AgTl2AsSe4 in P1, neutral As-on-Se antisite (site 3 of 4), 32-atom cell, from the pure elements
functional: DFT-PBEsol
defect formation energy: 0.96 eV

Co₂CuPt₂(010) surface in Imm2, orthorhombic, 7.2 Å film
functional: GAM
remark: doubtful: it includes the strain energy of another functional's geometry
surface energy: 1.78 J/m²

CoPt3 in Pm-3m, Pd substituting for Pt, 1 in 24
functional: DFT-PBEsol
density of states within about 0.4 eV of the Fermi level: 1.323 states/eV per atom
spin polarisation near the Fermi level: -44.57 %
net spin moment of the cell: 21.74 μB
largest spin moment on one atom: 1.922 μB

NiSe₂, neutral missing Se atom (VSe) in a sheet, 36-atom cell, Se-rich
functional: DFT-HSE06
defect formation energy: 0.84 eV

RuB in P-6m2, (11-20) surface, 7.1 Å film
functional: WC
density of states within about 0.2 eV of the Fermi level: 0.564 states/eV per atom

CoNiSi in Pnma, (110) surface, 5.9 Å film
functional: DFT-HSE06
density of states within about 0.2 eV of the Fermi level: 0.226 states/eV per atom
spin polarisation near the Fermi level: 6.03 %
largest spin moment on one atom: 1.898 μB

Ge₂SeSnTe₂(010) surface in Cm, monoclinic, 6.3 Å film
functional: DFT-PBEsol
mean distance to the nearest neighbour: 2.675 Å
distance between the film's outermost nuclei: 4.087 Å
shortest distance between two atoms: 2.380 Å

ordered GaSe₀.₃₇₅S₀.₆₂₅ in P1, triclinic, neutral missing Ga atom (VGa) (site 2 of 8), 32-atom cell, from the pure elements
functional: rVV10
defect formation energy: 2.13 eV